Simulation summary

Crystal	Space group	Case	Method	DOS within ~0.2 eV of E_F [states/eV per atom]	Average Fermi velocity [10⁵ m/s]	E(ε) − E(0) [meV per atom]	Average in-plane stress (tensile positive) [GPa]
NiAs-type PtSb	P63/mmc	(0001) biaxial strain, ε = +1%	GGA-PBE	0.474	7.684	2.446	1.809